crystal  system  method  outward normal displacement of Cu at t = 114.45 fs [angstrom]  outward normal displacement of Cu at t = 156.45 fs [angstrom]
initially adsorbate-free Cu(111) slab with O added at an areal density of 1.5 nm⁻²  recoil ejection of Cu from the surface, one trajectory following a 6.243 eV push of Cu directly away from the surface along its normal, 9 Cu-Cu and 1 Cu-O bonds holding it, 1.09 Å beneath the uppermost atom, 0.66 nm² cell at 0 K  r2SCAN molecular dynamics  3.50  4.01